Calculated properties

crystal  space group  system  theory  remark  result
YbIr  -  (110) film, about 12 Å thick  GGA-PBEsol  doubtful  mean distance to the nearest neighbour 2.787 Å; height between the outermost atoms 9.371 Å
(001)-oriented RhPt2Bi4 surface  C2/m  thickness t = 6.1 Å  r²SCAN  -  mean distance to the nearest neighbour 2.659 Å; distance between the film's outermost nuclei 5.110 Å; shortest distance between two atoms 2.605 Å
(110)-oriented LaZn4 surface  Cmcm  thickness t = 21.3 Å  r²SCAN  -  mean distance to the nearest neighbour 2.643 Å; distance between the film's outermost nuclei 19.34 Å; shortest distance between two atoms 2.455 Å
Hf2TaSi2  -  (100) thin film, slab thickness of about 14 Å, indexed in the ordered cell, Hf atoms nearest the surface replaced with Nb  GGA-PBEsol  -  mean distance to the nearest neighbour 2.555 Å; height between the outermost atoms 12.09 Å; distance from a replaced site to the nearest atom of the rest of the film 2.572 Å
BeO  P63/m  (0001) surface, 6.9 Å film  HSE  -  mean distance to the nearest neighbour 1.547 Å; distance between the film's outermost nuclei 5.460 Å; shortest distance between two atoms 1.505 Å
(010)-oriented Ca3Ni2Ga3 surface  C2/m  thickness t = 6.1 Å  r²SCAN  -  mean distance to the nearest neighbour 2.572 Å; distance between the film's outermost nuclei 4.097 Å; shortest distance between two atoms 2.298 Å
(101)-oriented Mg3Au2In surface  P4/mmm  thickness t = 12.5 Å  r²SCAN  -  mean distance to the nearest neighbour 2.812 Å; distance between the film's outermost nuclei 11.03 Å; shortest distance between two atoms 2.680 Å
(001)-oriented RuRh5Al6 surface  Immm  thickness t = 6.3 Å  r²SCAN  -  mean distance to the nearest neighbour 2.545 Å; distance between the film's outermost nuclei 4.187 Å; shortest distance between two atoms 2.522 Å